Compound; System; Functional; Remark; Result
SiMe3F adsorbed on Si(111), with one H on each top Si atom; coverage 0.87 per nm², intact; r2SCAN+rVV10 in VASP; not checked against measurements; adsorption energy (negative if bound) -0.26 eV
AlMe2Cl adsorbed on α-quartz SiO2(10-10) with 7.6 vicinal silanols per nm²; coverage 0.76 per nm², intact; RPA+rSE@PBEsol//r2SCAN+rVV10; "not checked against measurements; counts from the monomer, though the vapour can be largely dimers"; adsorption energy (negative if bound) -1.30 eV
tricarbonyl(2,3-dimethylbutadiene)ruthenium adsorbed on bare Ru(0001); coverage 0.99 per nm², intact; vdW-DF2; "the same calculation in r2SCAN+rVV10 missed its lab check; at best metastable, as a reacted form is lower in r2SCAN+rVV10"; adsorption energy (negative if bound) -1.36 eV
AlCl3 on chlorine-terminated monoclinic HfO2(-111) with terminal and bridging Cl densities of 2.3 and 6.9 per nm²; coverage 0.76 per nm², intact; r2SCAN+rVV10; "not checked against measurements; counts from the monomer, though the vapour can be largely dimers"; adsorption energy (negative if bound) -1.00 eV
Nb(NMe2)5 adsorbed on hydroxylated α-Al2O3(0001), with 15.3 bridging OH per nm²; coverage 0.73 per nm², intact; HSE06-D3//r2SCAN+rVV10; not checked against measurements; adsorption energy (negative if bound) -1.02 eV
SiH(CH3)3(ads) on Mo(110); -; RPBE//rev-vdW-DF2; "the same calculation in rev-vdW-DF2 missed its lab check; some starts fell apart, so it may be short-lived"; "adsorption energy E_ads (negative = bound) 0.44 eV; formation energy w.r.t. CH4(g) + SiH4(g) + H2(g) 1.42 eV"